Calculated properties

formula; symmetry; functional; remark; result
R-3m GeSb2Te4(0001) on P63/mmc BaAgSb(0001); -; r2SCAN+rVV10 with HSE06 band edges; -; "valence band step from the substrate to the film -0.955 eV; conduction band step from the substrate to the film -1.08 eV"
ZrNI on HfSeS; -; r2SCAN+rVV10 with HSE06 band edges; -; conduction band step from the bottom layer to the top layer 0.517 eV
Ag(111) on La₂SiO₅(100); -; r2SCAN+rVV10; -; "shortest distance across the interface 2.42 Å; interface dipole 1.81 eV"
In₀.₃₁₂₅Ga₀.₆₈₇₅As₀.₈₇₅P₀.₁₂₅/InP interface, pseudomorphic on InAs₀.₃₇₅P₀.₆₂₅(001); -; HSE06 with spin–orbit coupling; -; "conduction band step from the first layer to the second layer 0.274 eV; valence band step from the second layer to the first layer 0.483 eV; calculated Eg(first layer) 0.492 eV; calculated Eg(second layer) 1.25 eV"
P63/mmc Tl(10-10) on P63/mmc WSe2(0001); -; r2SCAN+rVV10; this method failed a lab check: work of separation; work of separation 0.401 J/m^2
Fm-3m ThGe(100) on P-3m1 CaMg2Bi2(0001); -; r2SCAN+rVV10 with HSE06 band edges; this method failed a lab check: a barrier's change between two metals on one substrate; Schottky barrier to the conduction band 0.898 eV
Nb₃AlC₂; P6₃/mmc; r2SCAN; -; "shear modulus of elasticity 149 GPa; E 362 GPa"
Co(0001) on top of ZrSiO₄(101) (zircon structure); -; r2SCAN+rVV10; this method failed a lab check: a work of adhesion's change between two substrates; "work of separation 1.34 J/m^2; work of adhesion (limited to the metal's work of cohesion) 1.34 J/m^2; contact angle θ 118 deg"
F-43m CdTe(110) on C2/c LuNbO4(110); -; r2SCAN+rVV10; -; "work of separation 0.429 J/m^2; shortest distance across the interface 2.32 Å; interface dipole 0.886 eV"
R-3c Al2O3(11-23) on I4/mmm Ba4As2O(001); -; r2SCAN+rVV10; -; "work of separation 1.73 J/m^2; shortest distance across the interface 2.39 Å; interface dipole 0.351 eV"
In₀.₄₃₇₅Al₀.₅₆₂₅As₀.₇₅P₀.₂₅/In₀.₀₆₂₅Ga₀.₉₃₇₅As₀.₈₇₅P₀.₁₂₅ interface, pseudomorphic on In₀.₄₃₇₅Al₀.₅₆₂₅As₀.₇₅P₀.₂₅(110); -; HSE06 with spin–orbit coupling; -; "conduction band step from the first layer to the second layer -0.550 eV; valence band step from the second layer to the first layer -0.432 eV; calculated Eg(first layer) 1.83 eV; calculated Eg(second layer) 0.843 eV"
P31c Si3N4(10-10) on P63/mmc AgCoO2(10-14); -; r2SCAN+rVV10 with HSE06 band edges; -; "valence band step from the substrate to the film 0.0954 eV; conduction band step from the substrate to the film 3.44 eV"
YNi₄Si; Cmmm; r2SCAN+rVV10; -; W_adh with MgO(001) (DFT, r²SCAN+rVV10) 0.91 J/m^2
ML HfSe₂ supported on W(100); -; r2SCAN+rVV10 with HSE06 band edges; this method failed a lab check: a barrier's change between two contacts, against spectra; "Schottky barrier to the conduction band 0.224 eV; Schottky barrier to the valence band 0.913 eV"
Im-3m Ta(110) on Pnma La2TiO5(001), fit 2; -; r2SCAN+rVV10; -; "shortest distance across the interface 1.99 Å; interface dipole 2.79 eV"
In(110) on Nb₃Si₂(110); -; r2SCAN+rVV10; -; "work of separation 2.75 J/m^2; shortest distance across the interface 2.85 Å; Φ(film) − Φ(substrate) -0.480 eV"